DFT results

According to HSE12+SOC, Cu2 Mg1 S1 Se1 Si1 Te2 (Cm) has a volume per atom of 24.0 Å3/atom.
According to HISS, Ag4 Ca1 La1 (Imm2) has a volume per atom of 24.7 Å3/atom.
According to HSE06, Cr1 Cu2 O2 (P3̄m1) (remark: not the ground state) has a theoretical energy gap of 0.00 eV.
Experimentally, BiSBr (SbSI type, Pnma) has a band gap of 1.88 eV. According to DD-r2SCANH, BiSBr (bismuth sulfobromide) (P1̄) has a theoretical energy gap of 2.49 eV.
According to r2SCAN, antiperovskite Sr₃PbO has a softest optical mode frequency at q = 0 (negative if unstable) of 71.91 cm-1.
At the PET-OMat-S (machine-learned potential) level, wurtzite CdTe (P63mc) (+1.5% shear strain between [11-20] and [1-100]) shows an E_strain of 0.303 meV per atom and a shear component of the stress tensor of 0.180 GPa.
At the r2SCAN level, Bi1 Cu1 O1 Te1 (P4/nmm) shows a volume per atom of 19.5 Å3/atom.
At the TPSS level, N3 Y2 Zr1 (I4/mmm) shows a theoretical energy gap of 0.00 eV.